First-principles data

ordered K₂Te₀.₅Se₀.₅ (space group P4/mmm, #123) by HISS+SOC -> calculated band gap 2.91 eV
PdAs₂ (space group Pa3̄, #205) by hybrid DFT (HSE06) -> calculated band gap 0.00 eV